Within r²SCAN+rVV10, ZnC in P63/mmc is found to have a resistivity × MFP, worst axis of 387 ×10⁻¹⁶ Ω m².